With r2SCAN meta-GGA, we obtain for a Rh dopant on a Sn site in cassiterite (SnO2) (site fraction 1/16) a net spin magnetic moment per cell of 1 Bohr magnetons and a largest local spin magnetic moment μ_spin of 0.586 Bohr magnetons.

With HSE06 hybrid DFT, we obtain for Se substituting for Sb (site 2 of 2) in Cs3RbAu2Sb2 [Pm] (1 in 8) (remark: doubtful) a net spin magnetic moment per cell of 1 Bohr magnetons.

Calculations on a neutral Zn vacancy defect (site 1 of 5) in MgZn5S2Se4 [Cm] (calculated in a cell of 24 atoms) with vdW-DF2 (remark: doubtful: the moment doesn't fit the electron count, so bands are partly filled on this k-mesh) yield a net spin magnetic moment per cell of 0.772 Bohr magnetons and a largest local spin magnetic moment μ_spin of 0.156 Bohr magnetons.

Calculations on the neutral Si self-interstitial in tugtupite (Na4BeAlSi4O12Cl) (calculated in a cell of 46 atoms) with HLE17 yield a net spin magnetic moment per cell of 2 Bohr magnetons and a largest local spin magnetic moment μ_spin of 0.644 Bohr magnetons.

With MGGAC, we obtain for a neutral V interstitial in CsVI3 [P63/mmc] (30-atom cell) (remark: not the ground state) a net spin magnetic moment per cell of 16.94 Bohr magnetons and a largest local spin magnetic moment μ_spin of 2.705 Bohr magnetons.

With DFT (PBEsol), we obtain for a Bi dopant on a Ni site in Cs2Ni3S4 [P6_3/mmc] (site fraction 1/12) (remark: doubtful: the moment doesn't fit the electron count, so bands are partly filled on this k-mesh) a net spin magnetic moment per cell of 0.503 Bohr magnetons and a largest local spin magnetic moment μ_spin of 0.124 Bohr magnetons.

Calculations on a neutral Br vacancy defect (next to 2 Ge and 1 Pb) in a sheet of PbGe2Br6 (calculated in a cell of 27 atoms) with DFT (PBEsol) (remark: doubtful) yield a net spin magnetic moment per cell of 0.500 Bohr magnetons and a largest local spin magnetic moment μ_spin of 0.091 Bohr magnetons.

Calculations on a Se dopant on a Br site in NbBr2I2 [Immm] (site fraction 1/12) with rVV10 yield a net spin magnetic moment per cell of 1 Bohr magnetons and a largest local spin magnetic moment μ_spin of 0.458 Bohr magnetons.